Simulation summary

bare TiN(100), reaction [C5H7O2]* + MoOCl4 → Cl* + [C5H7O2]MoOCl3* at a full inhibitor layer of acetylacetone (enol) (bound by Hacac → C5H7O2* + ½ H2; 3.4 per nm²), 1.78 nm² cell, gas at 10 Pa
functional: transition-state theory on rev-vdW-DF2//r2SCAN+rVV10
remark: not checked against measurements; each molecule is taken to wait as the bound ion; from a constrained structure, not a true saddle; its electronic state is in doubt; the adsorbed precursor is ionized, so this holds only at about one per cell; the top may be a constrained point on the way into the layer; with estimated vibrations
log10 of the surface reaction rate constant relative to the adsorbed state, k in s⁻¹, T = 400 °C: -6.2

a-Ga-Zn-O (cation ratio Ga:Zn = 5:1), O atom (bonded to 3 Ga; 3.31 Å from the defect) at interstitial H (charge -1; as a hydroxyl; nearest metals Ga at 2.4 Å, Ga at 2.4 Å, Zn at 2.9 Å, Ga at 2.9 Å and Ga at 3.3 Å)
functional: r²SCAN
remark: not checked against measurements; a learned potential made the glass; metals trap two of the electrons, and in HSE06 such forms are almost never as stable as charge +1; without the cell's charged background, about 0.2 eV higher per unit of positive charge; with the core hole its sign may differ
initial-state oxygen 1s core-electron binding energy minus its mean value in the film without defects: 0.39 eV
initial-state oxygen 1s core-electron binding energy minus that of the same atom without the defect: 0.10 eV

bixbyite In2O3 (Ia-3), Ar migration by the interstitial mechanism, path: the lowest for long-range travel, charge 0
functional: GGA-PBEsol
remark: not checked against measurements
diffusion energy barrier: 2.45 eV
migration volume ΔVm = ∂Em/∂P: 1.4 Å^3
lowest slope of migration energy vs. tensile biaxial strain in the (001) plane among hop orientations: -115 meV/%
rate of change of the diffusion barrier with equibiaxial tensile strain in the (001) plane, highest value over orientations: 76 meV/%
lower limit over orientations of the slope of hopping barrier versus tensile strain, uniaxial loading along [110]: -66 meV/%
maximum strain derivative of the migration barrier over orientations, uniaxial stress along [110] (tensile strain positive): 105 meV/%

InGaZnO₄ (amorphous, 6.9 surface OH per nm²), Sn atom (bonded to 4 N, and to O of the surface) of intact adsorbed Sn(NMe2)4, adsorption density 0.86 nm⁻²
functional: r2SCAN ΔSCF on r2SCAN+rVV10 geometries
remark: its lab check passed, but had no case like this; one small patch, and a learned potential made the glass; the surface is metastable, as it has a lower form; its calibration, in a metal, may not carry over; at best metastable, as a reacted form is lower
Sn 3d5/2 XPS peak position on a binding-energy scale zeroed at the adsorbate-free surface's vacuum level and calibrated with one measured line: 491.83 eV

ferroelectric orthorhombic HfO₂, Pd_Hf defect
functional: r²SCAN
minimum Pd–O interatomic distance in charge state +2: 1.94 Å
distance of the Pd atom from the lattice site, charge +2: 0.50 Å
minimum Pd–O interatomic distance in charge state +1: 1.98 Å
distance of the Pd atom from the lattice site, charge +1: 0.34 Å
minimum Pd–O interatomic distance in charge state -1: 2.04 Å
distance of the Pd atom from the lattice site, charge -1: 0.27 Å

amorphous-phase Ta₂O₅, reaction Ta-O + NH3 → Ta-NH2 + H-O of one molecule with one Ta-O bond, for one 2.04 Å Ta–O bond chosen for its low-energy transition state, attacked Ta coordinated by 6 O, leaving O by 2 Ta, Ta–O–Ta angle 159°
functional: r2SCAN on r2SCAN+rVV10 geometries
remark: the same calculation in r2SCAN+rVV10 missed its lab check on reaction energies; a learned potential made the glass; other bonds change too; the search is unsure in glasses with a metal; the attacked bond doesn't fully break; includes a lasting rearrangement of the glass
energy of reaction from the separated gas molecule and glass, negative when energetically favored: 0.08 eV

gaseous PCl2(OMe)
functional: PBE0-D3(BJ)
d(P-Cl), centre to ligand: 2.078 Å
d(P-O), centre to ligand: 1.591 Å
intrinsic atomic orbital charge on the central P: 0.93 e
QTAIM charge on the central P: 1.88 e

gas-phase dissociation Zn(OAc)2⁺ (rearranged) → Zn(OAc)⁺ + OAc
functional: ωB97M-V//ωB97X-D3(BJ)
remark: not checked against measurements
dissociation energy at 0 K: 2.55 eV

gaseous Fe(C2H4)(CO)4
functional: PBE0-D3(BJ)
permanent dipole moment: 1.43 D
highest occupied molecular orbital eigenvalue, ε_HOMO: -6.96 eV
theoretical HOMO/LUMO gap, ΔEH-L: 5.92 eV
ZPVE: 235.8 kJ mol⁻¹
molar entropy under standard conditions of pressure, 298 K: 441 J/(mol K)
harmonic wavenumber of the most intense infrared absorption: 2121 cm⁻¹

fluorinated β-Ga2O3(010), with 11.6 F per nm², reaction Ga* + 3 F* + 3 iPrOH(g) → Ga vacancy + Ga(OiPr)3(g) + 3 HF(g) at a top Ga atom (originally bonded to 3 F and 2 O), 1.37 nm² cell
functional: ωB97M-V//r2SCAN+rVV10
remark: r2SCAN+rVV10 missed its lab check on which materials etch; the surface is metastable, as it has a lower form
net reaction energy per atom removed: 5.55 eV

GaN, Au_Ga defect, +1 charge state with 3 unpaired e⁻
functional: GGA-PBEsol
remark: from a small supercell, whose images affect the defect strongly
distance between Au and its 4 nearest N neighbours: 2.11 Å
force constant k of the Au–N stretch (4 nearest N atoms): 5.4 eV/Å²

CaF2-type NiSi₂
functional: r2SCAN + spin-orbit coupling
remark: not checked against measurements
Fermi surface area (both spin channels included): 22.1 Å⁻²
average carrier speed at the Fermi level: 8.08 ×10⁵ m/s
Fermi-level DOS per atom: 0.272 states/(eV atom)

gaseous AuMe3, name: trimethylgold
functional: B2GP-PLYP-D3(BJ)//ωB97X-D3(BJ)
remark: not checked against measurements
ionization energy without geometry relaxation: 8.50 eV
IE_ad: 8.07 eV
vertical electron affinity: 0.86 eV
EA (adiabatic): 1.19 eV
vertical detachment energy of the anion: 1.49 eV

(10-15) twin grain boundary in WC-structured TaN
functional: PBEsol + Landauer transport
remark: the same calculation in r2SCAN missed its lab check on pure metals' clean boundaries; sensitive to the cell, as the crystal has few channels
areal resistance: 53.9 fΩ m²
mean electron reflection probability: 63.8 %
area-normalized Landauer conductance: 0.01183 ×10¹⁵ S/m²

the gas-phase reaction MoCp2H2 + NH3 → MoCp2H(NH2) + H2
functional: ωB97M-V//PBE0-D3(BJ)
remark: not checked against measurements
ΔH(298 K) of reaction: 78.1 kJ mol⁻¹
Gibbs free energy of reaction at 298 K and 1 bar: 85 kJ mol⁻¹
Gibbs free energy of reaction at 500 K and 1 bar: 88 kJ mol⁻¹
Gibbs free energy of reaction at 700 K and 1 bar: 90 kJ mol⁻¹

the reaction SiClCH3* → CH3* + SiCl* on Ru(0001)
functional: optB88-vdW//rev-vdW-DF2
remark: not checked against measurements
reaction energy at infinite separation of the adsorbed species: 0.01 eV

fragmentation of gaseous SiF(NH₂)₃ into SiF(NH₂)₂ and NH₂⁻ upon electron capture
functional: B2GP-PLYP-D3(BJ)//ωB97X-D3(BJ)
remark: not checked against measurements
0 K thermochemical threshold energy: 4.19 eV

slab of Pca2_1 Hf₀.₅Zr₀.₅O₂(001) in contact on both sides with the Si face of short-circuited WSi₂(001) electrodes, 8 cation planes thick, ordered alloy, tetragonal WSi2 strained to fit the film, abrupt single-domain model, polarization counted from cubic fluorite
functional: PBEsol on r2SCAN+rVV10 geometries
remark: the same calculation in HSE06 missed its lab check
electron Schottky barrier height with polarization pointing away from the interface: 1.28 eV
electron barrier height for polarization directed toward the interface: 1.83 eV
Φp (P pointing away from the interface): 2.78 eV
p-type Schottky barrier with polarisation pointing towards the interface: 2.23 eV

C₃H₄O₃(2−) (solvent: water), singlet; ligand, in any protonation state: L-lactate
functional: ωB97M-V/SMD//B3LYP-D4 with 12 explicit outer waters
average net IAO charge on all outer waters combined: -0.75 e

otherwise unpassivated Si(001)-(2×1) with Ge in the topmost layer, reaction H* + H* → H2(g) (recombinative desorption) at neighbouring atoms of two dimers in one row (Ge-H and Ge-H), surface supercell of 2.36 nm²
functional: HSE06-D3(BJ)//r2SCAN+rVV10
remark: r2SCAN+rVV10 missed its lab check on barriers; a state with two lone dangling bonds may have a lower, spin-polarized form
E_act, measured from the start of the reaction coordinate: 1.57 eV
reverse barrier from the adsorbed products: 0.70 eV

Cu(dmap)2 adsorbed on Cu(111), dmap: 1-dimethylamino-2-propoxide
functional: detailed balance with unit sticking on r2SCAN+rVV10//rev-vdW-DF2
remark: the same calculation in rev-vdW-DF2 missed its lab check on binding energies
log10 k_des(200 °C) in s⁻¹: -9.7
log10 k_des(300 °C) in s⁻¹: -4.8
log10 k_des(400 °C) in s⁻¹: -1.5

polar orthorhombic (Pca2_1) ZrO₂, La on 6.25% of cation sites, Ge on 3.12% of cation sites, compensating O vacancies on 1.56% of O sites, zero external stress, one Zr₂₉La₂GeO₆₃ SQS supercell, one domain, index 1 for the long axis and 3 for the polar axis, pointing along P relative to fluorite
functional: LDA
remark: not checked against measurements
C44: 62 GPa
C55: 58 GPa
C66: 92 GPa

a-InGaZnO (In:Ga:Zn = 4:2:3), O atom (bonded to 2 In and 1 Ga; 3.76 Å from the defect) at an O vacancy (charge 0; the missing O was bonded to 1 In, 1 Ga and 1 Zn; nearest metals Ga at 1.5 Å, In at 1.7 Å, Zn at 2.3 Å, In at 3.2 Å and Zn at 3.4 Å)
functional: LAK on r2SCAN geometries
remark: such values missed their lab check; a learned potential made the glass
oxygen-17 quadrupolar coupling C_Q: 3.76 MHz

O⁻ + MoOCl(OH)⁺ ion-pair channel of gas-phase MoO₂Cl(OH) under electron impact
functional: B2GP-PLYP-D3(BJ)//ωB97X-D3(BJ)
remark: not checked against measurements
0 K thermochemical threshold energy: 13.65 eV